First-principles data

OH-terminated amorphous Al₂O₃ (7.2 OH nm⁻²), reaction [CH3O3S]* + MoO2Cl2 → Cl* + [CH3O3S]MoO2Cl at a full inhibitor layer of methanesulfonic acid (bound by MeSO3H + OH* → CH3SO3* + H2O; 3.6 per nm²), less one molecule per cell,, at a gas pressure of 10 Pa, in a 1.11 nm² simulation cell / transition-state theory on optB88-vdW//r²SCAN+rVV10 (remark: not checked against measurements; one patch of a glass that a learned potential made; the slab has a lower form; with estimated vibrations) / log10 of the surface reaction rate constant relative to the adsorbed state, k in s⁻¹, T = 400 °C: 0.1
a-In–Ga–Zn–O with cation ratio In:Ga:Zn = 1:1:4, O atom (bonded to 3 Zn; 3.48 Å from the defect) at an O vacancy (charge 0; the missing O was bonded to 4 Zn; nearest metals Zn at 1.7 Å, Zn at 1.9 Å, Zn at 1.9 Å, Zn at 3.0 Å and In at 3.4 Å) / LAK on r²SCAN geometries (remark: such values missed their lab check; a learned potential made the glass) / C_Q(¹⁷O): 2.28 MHz
homogeneous gas reaction CoCl₂ + H → CoCl + HCl (abstraction by H) / transition-state theory with Eckart tunneling on ωB97M-V//ωB97X-D3(BJ) (remark: not checked against measurements; in ωB97M-V at 300 °C it's limited by collisions, so only an upper bound; overstated, as the saddle lies below the reactants) / log10 of the per-collision reaction probability at 100 °C in the high-pressure limit: 0.0 / log10 of the per-collision reaction probability at 200 °C in the high-pressure limit: 0.0 / log10 of the per-collision reaction probability at 300 °C in the high-pressure limit: 0.0 / log10 of the per-collision reaction probability at 400 °C in the high-pressure limit: 0.0
(111) face of TiN with a complete NH adlayer in the bulk-continuation nitrogen sites, reaction N-H* + RuO4 → N-RuO3(OH)*, at a gas pressure of 10 Pa, in a 0.93 nm² simulation cell / transition-state theory on rev-vdW-DF2//r²SCAN+rVV10 (remark: this method missed its lab check on sticking probabilities; a structure isn't fully relaxed; includes a rearrangement of the surface; other bonds change too; the product can fall back, so it assumes a further step that takes 1 s) / log10(r_net / s⁻¹) per site at 150 °C, competing reactions neglected: 0.8 / log10(r_net / s⁻¹) per site at 250 °C, competing reactions neglected: 0.5 / log10(r_net / s⁻¹) per site at 350 °C, competing reactions neglected: 0.3 / log10(r_net / s⁻¹) per site at 450 °C, competing reactions neglected: 0.2
HCl on Co(0001)-(1×1)-H with H in fcc hollow sites, molecular adsorption, coverage 1.19 nm⁻² / r²SCAN+rVV10 / Q_Bader(adsorbate), net: -0.03 e / ΔΦ_ads: 0.50 eV / unsigned net spin moment of the adsorbate by Hirshfeld population analysis: 0.00 μB
a-In–Ga–Zn–O with cation ratio In:Ga:Zn = 1:3:2, Ga atom (neighbours O at 1.82, 1.83 and 1.86 Å; nearest metal Ga at 3.03 Å; 1.84 Å from the defect) with the most spin in its sphere at an O vacancy (charge +1; the missing O was bonded to 3 Ga; nearest metals Ga at 1.7 Å, Ga at 1.8 Å, Ga at 1.9 Å, Zn at 3.5 Å and Zn at 3.5 Å) / HSE06 on r²SCAN geometries (remark: not checked against measurements; a learned potential made the glass; this method's Ga and In couplings were 30 to 70% too small in two measured radicals; the isotropic part lacks core polarization; this form is never the stable one in HSE06) / ⁶⁹Ga isotropic HFC constant: 1034 MHz / ⁶⁹Ga hyperfine tensor eigenvalue closest to zero: 973 MHz / principal ⁶⁹Ga hyperfine coupling constant of intermediate magnitude: 974 MHz / largest-magnitude principal value of the ⁶⁹Ga hyperfine tensor: 1155 MHz
interstitial O in a-InGaZnO₄ cooled at a rate of 3 K ps⁻¹, at a site where it rests at charge 0 as a peroxide ion, with O bonded to Ga at 1.89 Å, In at 2.19 Å, and O bonded to Zn at 1.96 Å, In at 2.25 Å, Ga at 2.33 Å / HSE06 (remark: a learned potential made the glass; not checked against measurements, and a related check on crystals missed; a single hole may be bound too weakly; one site in one model) / effective Hubbard correlation energy U of the defect: -0.75 eV
the reaction cyclo[C(CH2CH3)(SiI)CHCHCHCH]* → (EtCp)* + SiI* on Ni-terminated δ-Ni2Si(100) (axes b < a < c) / rev-vdW-DF2 (remark: not checked against measurements; a bond is so stretched that an adsorbate may be little more than its pieces) / reaction energy E_rxn, non-interacting separate adsorbates: -0.40 eV
beta-Si3N4 [P63/m], interstitial Mg, charge +2 / HSE06 (remark: rough, as an atom is too loosely held to be harmonic) / radial force constant kr between Mg and each of its 6 nearest N neighbours: -0.8 eV/Å²
otherwise H-passivated Si(001)-2×1 surface with rebonded SB steps, reaction CH3* + H* → CH4(g) (recombinative desorption) at the two atoms of the upper terrace's last dimer (Si-CH3 and Ge-H), 4.73 nm² supercell / transition-state theory on RPBE//r²SCAN+rVV10 (remark: r2SCAN+rVV10 missed its lab check on barriers) / log10(k/s⁻¹) at 400 °C: -3.6 / log10(k/s⁻¹) at 600 °C: 0.4 / log10(k/s⁻¹) at 800 °C: 2.9 / log10(k/s⁻¹) at 1000 °C: 4.6
CH₂CH* + O* → C₂H₂* + OH* step on the (111) surface of Ni / rev-vdW-DF2 (remark: not checked against measurements) / reaction energy E_rxn, non-interacting separate adsorbates: -0.46 eV
m-zirconia, Cu replacing Zr / HSE06 (remark: this method missed its lab check on levels) / ZPL (e⁻ capture at q = -1): 3.87 eV / Franck–Condon relaxation energy on electron trapping by the -1 charge state: 1.19 eV / avg. phonon energy (e⁻ capture at q = -1): 76 meV / Huang–Rhys factor (lower bound) for electron capture in the -1 charge state: 15.7 / configuration-coordinate crossing-point barrier for electron capture by the -1 charge state: 1.52 eV / peak emission energy Eem for electron capture at charge -1 (if radiative): 2.69 eV
o-hafnium oxide [#29], Al at an interstitial site / r²SCAN with HSE06 band edges (remark: a lower state may be missing; a further charge may be stable) / most positive stable charge: 3 e / minimum stable charge state: -1 e
Ni in place of one Si atom 4.5 Å below the Si-terminated CoSi2(111) surface / rev-vdW-DF2 / height h of Ni above the top atoms of the bare surface: -4.53 Å / Ni displacement from the ideal lattice site: 0.00 Å / shortest Ni–Co distance: 2.32 Å / shortest Ni–Si distance: 2.66 Å / QTAIM charge of Ni: -0.02 e / largest atomic displacement in the host lattice: 0.03 Å
gaseous Hacnac⁺, doublet, cation of: 4-methylamino-3-penten-2-one / ωB97X-D3(BJ) / Hirshfeld q_min(CH₃): 0.15 e / most positive Hirshfeld charge on a single CH₃ group: 0.26 e / algebraically smallest Hirshfeld (stockholder) charge on an individual C atom not attached to H: 0.13 e / maximum Hirshfeld charge on a single C atom with no attached H: 0.17 e / Hirshfeld fragment charge q(NH): 0.15 e / Hirshfeld fragment charge q(CH): 0.15 e
α-quartz silica, C-C pair (C_{O}–C_{O}), charge -1, spin 1/2, about C1 symmetry, nucleus: C with 1 C at 1.48 Å and 2 Si at 1.80 to 1.81 Å, part of the defect and with the most spin / PBEsol on HSE06 geometries / carbon-13 contact hyperfine coupling: 11.9 MHz / ¹³C anisotropic hyperfine parameter b (A∥ = a + 2b): 31.5 MHz / spin density integrated over the atom's Voronoi cell: 0.359 electrons
rhodium [#225], Ar bound to a monovacancy, Ar coordinated by 12 Rh, vacancy formation energy included, referenced to Ar gas / PBEsol on rescaled r²SCAN geometries (remark: not checked against measurements) / solution energy E_sol excluding zero-point energy: 7.24 eV / solution energy including r2SCAN zero-point energy: 7.27 eV
amorphous In-Ga mixed oxide with a molar In-to-Ga ratio of 3:1, In atom (neighbours O at 2.06, 2.26, 2.30, 2.37 and 2.40 Å; H at 1.73 Å; nearest metal Ga at 2.94 Å; 1.73 Å from the defect) at an O vacancy holding one H (charge +1; as H on metal; the missing O was bonded to 4 In; nearest metals In at 2.1 Å, In at 2.2 Å, In at 2.3 Å, In at 3.0 Å and Ga at 3.3 Å) / r²SCAN ΔSCF (remark: not checked against measurements; a learned potential made the glass; without the cell's charged background, about 0.2 eV higher per unit of positive charge) / In 3d XPS binding energy shift vs. the mean over In atoms in the defect-free film: 0.40 eV
yttrium-doped monoclinic ZrO₂ (P21/c) with a dopant cation fraction of 6.25%, compensating oxygen vacancies at a site fraction of 1.56% and the dopants filling neighboring cation planes one by one along the polar phase's c direction, Zr₃₀Y₂O₆₃ periodic cell, no epitaxial constraint, relaxed lattice / r²SCAN+rVV10 (remark: not checked against measurements) / relative energy (polar Pca2_1 phase = 0): -25.5 meV per formula unit
O vacancy in the vicinity of the a-InGaZnO₄/a-Al₂O₃ interface, 0.4 Å into the a-Al₂O₃ from interface 2 / HSE06 (remark: one site in one model; shallow levels aren't counted; includes a wider rearrangement of the stack; a lower structure may be missing) / lowest-formation-energy charge state across the whole amorphous InGaZnO₄ band gap: 2 e
Na–Sc pair (neutral atoms, isolated), lowest electronic state found, unrestricted calculation / scalar-relativistic Hartree-Fock (remark: unlike r2SCAN's) / net number of unpaired spins at a separation of 1.2 Å: 2
molybdenum disilicide, (3 2 1̄) face, C11b structure, unreconstructed, vicinal to (110), third lowest-energy edge termination in PBEsol at midway chemical potentials, whose least coordinated atom is Mo with 5 neighbours, with 1 fewer Si atom per period than the crystal and its terraces would have / r²SCAN+rVV10 on rescaled PBEsol geometries (remark: not checked against measurements) / work function Φ: 3.8 eV
gas-phase CHF₂⁺ formation via e⁻ + C₂HF₅ → CF₃ + CHF₂⁺ + 2e⁻, parent molecule: pentafluoroethane / B2GP-PLYP-D3(BJ)//ωB97X-D3(BJ) (remark: this method's mean absolute error is over its lab check's limit) / thermochemical threshold at 0 K: 12.65 eV
an isolated pair of neutral Li and Ar atoms, lowest electronic state found, spin-unrestricted / scalar-relativistic LDA (remark: unlike r2SCAN's) / net number of unpaired spins at a separation of 0.05 Å: 1 / net number of unpaired spins at a separation of 0.125 Å: 1